First-principles data

r²SCAN+rVV10 gives TiSn₂SiO₆ [R3] a density of 4.747 g/cm³, a mean distance to the nearest neighbour of 1.870 Å, a lattice constant a of 4.899 Å, a lattice constant c of 20.67 Å and a mean distance from the Ti site to its 6 nearest neighbours of 1.941 Å.

DFT (r2SCAN) predicts that Ru₂MoTi₃ [Cmmm] has a density of 8.262 g/cm³, a mean distance to the nearest neighbour of 2.654 Å, a lattice constant a of 4.379 Å, a lattice constant b of 13.23 Å, a lattice constant c of 3.065 Å and a mean distance from the Ti site to its first shell of neighbours of 2.765 Å.

DFT (r2SCAN) gives ordered Cd₀.₂₅Hg₀.₅Zn₀.₂₅S₀.₂₅Te₀.₇₅ [Amm2] a density of 6.626 g/cm³, a mean distance to the nearest neighbour of 2.654 Å, a lattice constant a of 4.409 Å, a lattice constant b of 8.977 Å, a lattice constant c of 12.59 Å and a mean distance from Cd to its 4 nearest neighbours of 2.762 Å.

DFT (r2SCAN) gives AlCuRuNb [F-43m] a density of 8.191 g/cm³, a mean distance to the nearest neighbour of 2.656 Å, a lattice constant a of 6.133 Å and a mean distance from the Ru site to its 8 nearest neighbours of 2.656 Å.

hybrid DFT (HSE06) predicts that Be₄PbSSe₄ [I-4m2] has a density of 4.999 g/cm³, a mean distance to the nearest neighbour of 2.283 Å, a lattice constant a of 3.701 Å, a lattice constant c of 28.68 Å and a mean distance from the Pb site to its 4 nearest neighbours of 2.911 Å.

DFT (r2SCAN) predicts that AuCs₅O₂Te [P4/mmm] has a density of 4.826 g/cm³, a mean distance to the nearest neighbour of 2.769 Å, a lattice constant a of 5.988 Å and a lattice constant c of 9.798 Å.

DFT (r2SCAN) predicts that ordered Ba₀.₂₅Sr₀.₇₅SnO₃ [P4/mmm] has a density of 6.533 g/cm³, a mean distance to the nearest neighbour of 2.202 Å, a lattice constant a of 4.078 Å, a lattice constant c of 16.31 Å and a mean distance from the Sn site to its 6 nearest neighbours of 2.039 Å.

DFT (r2SCAN) predicts that Mg4SSe2Te [P-4m2] has a density of 3.188 g/cm³, a mean distance to the nearest neighbour of 2.569 Å, a lattice constant a of 4.269 Å, a lattice constant c of 11.85 Å and a mean distance from the Mg site to its 4 nearest neighbours of 2.602 Å.

DFT (r2SCAN) predicts that ordered SiTe₁.₅S₀.₅ [C2] has a density of 4.117 g/cm³, a mean distance to the nearest neighbour of 2.341 Å, a lattice constant a of 11.20 Å, a lattice constant b of 6.416 Å, a lattice constant c of 6.165 Å and a β of the conventional cell of 120.9 °.

DFT (r2SCAN) predicts that Cu₃Zn₂Ge [R-3m] has a density of 8.142 g/cm³, a mean distance to the nearest neighbour of 2.517 Å, a lattice constant a of 4.928 Å, a lattice constant c of 11.46 Å and a mean distance from the Zn site to its 16 nearest neighbours of 2.873 Å.

DFT (PBEsol) predicts that Ga₃ZnGe₄ [Imm2] has a density of 6.493 g/cm³, a mean distance to the nearest neighbour of 2.685 Å, a lattice constant a of 5.513 Å, a lattice constant b of 9.094 Å, a lattice constant c of 5.765 Å and a mean distance from the Ge site to its first shell of neighbours of 2.981 Å.

hybrid DFT (HSE06) gives Pd₃Cs₂Se₄ [Fmmm] a density of 5.488 g/cm³, a mean distance to the nearest neighbour of 2.752 Å, a lattice constant a of 6.574 Å, a lattice constant b of 11.15 Å, a lattice constant c of 14.87 Å and a mean distance from the Pd site to its 4 nearest neighbours of 2.464 Å.